{"formula": "HfCu6Zn5", "sg": "Cmmm", "xc": "r²SCAN", "interband ε_2 at 3 eV": 12, "interband ε_2 at 5 eV": 7.2}
{"formula": "Sr2Pd2In3", "sg": "C2/m", "xc": "r²SCAN", "interband ε_2 at 0.5 eV": 64, "interband ε_2 at 0.75 eV": 44, "interband ε_2 at 1 eV": 31, "interband ε_2 at 1.25 eV": 22, "interband ε_2 at 1.5 eV": 19, "interband ε_2 at 2 eV": 13}
{"formula": "GdCuAl", "sg": "P-62m", "xc": "r²SCAN", "interband ε_2 at 3 eV": 11, "interband ε_2 at 5 eV": 8.1}
{"formula": "Nb4AlSb2", "sg": "I4/mcm", "xc": "r²SCAN", "interband ε_2 at 0.5 eV": 37, "interband ε_2 at 0.75 eV": 36, "interband ε_2 at 1 eV": 26, "interband ε_2 at 1.25 eV": 24, "interband ε_2 at 1.5 eV": 28, "interband ε_2 at 2 eV": 25}
{"formula": "Ca3Cd2In", "sg": "Cmmm", "xc": "r²SCAN", "interband ε_2 at 0.5 eV": 43, "interband ε_2 at 0.75 eV": 15, "interband ε_2 at 1 eV": 8.4, "interband ε_2 at 1.25 eV": 6.1, "interband ε_2 at 1.5 eV": 5.8, "interband ε_2 at 2 eV": 12}
{"formula": "Mg5ZnIn", "sg": "P4/mmm", "xc": "r²SCAN", "interband ε_2 at 3 eV": 6.3, "interband ε_2 at 5 eV": 1.1}
{"formula": "LaAtBr", "sg": "Cmcm", "xc": "r2SCAN+rVV10", "interband ε_2 at 0.5 eV": 0.20, "interband ε_2 at 0.75 eV": 2.3, "interband ε_2 at 1 eV": 4.7, "interband ε_2 at 1.25 eV": 7.1, "interband ε_2 at 1.5 eV": 2.9, "interband ε_2 at 2 eV": 2.1}
{"formula": "ZrRuIrSn", "sg": "I-4m2", "xc": "r²SCAN", "interband ε_2 at 0.5 eV": 1.1, "interband ε_2 at 0.75 eV": 1.9, "interband ε_2 at 1 eV": 3.3, "interband ε_2 at 1.25 eV": 6.7, "interband ε_2 at 1.5 eV": 12, "interband ε_2 at 2 eV": 20}